vdW-DF3-opt2 gives the Pt_Zr defect in 1T-zirconium ditelluride (space group #164) (1 in 9) an energy of substitution of 2.73 eV. LDA predicts that the Se_P defect (site 1 of 5) in trigonal Al3B5P5As3 (space group #156) (1 in 15) has a computed ε(lowest unoccupied) − ε(highest occupied) of 0.000 eV. HSE06 gives a (100)-oriented surface of monoclinic Cu3NiPt2 (space group #12) (7.8 Å film) (remark: doubtful: it includes the strain energy of another functional's geometry) a surface energy per unit area of 1.88 J m⁻². PBEsol gives Ba2Pt (space group R-3m) a Debye temperature from elastic constants of 102.5 K. PBEsol predicts that a (11-20)-oriented surface of rhombohedral SnLa2MgO6 (space group #148) (8.5 Å film) has a conduction band minimum below the vacuum level of 3.32 eV. MACE-MPA-0 (machine-learned potential) predicts that tetragonal AlReMn (space group #107) has a mean atomic volume of 13.0 Å³/atom. optB88-vdW predicts that cubic GaRhLi2 (space group #216) (remark: doubtful) has a refractive index n (λ = 193 nm) of 1.267. HSE06 gives trigonal RaAs2O6 (space group #162) a computed bandgap of 5.23 eV.